Simulation summary

- Al5GaAs6 (Cm): r2SCAN meta-GGA average nearest-neighbor distance at the 4-coordinate As site 2.458 Å
- Ga2InAs3 (Cm): DFT (PBE) average nearest-neighbor distance at the 4-coordinate As site 2.557 Å
- Ga3AlAs4 (Cm): DFT-LDA average nearest-neighbor distance at the 4-coordinate As site 2.434 Å
- Al2Ga3InAs6 (Cm): r2SCAN meta-GGA average nearest-neighbor distance at the 4-coordinate As site 2.489 Å
- AlGa2InAs4 (Pm): DFT (PBE) average nearest-neighbor distance at the 4-coordinate As site 2.537 Å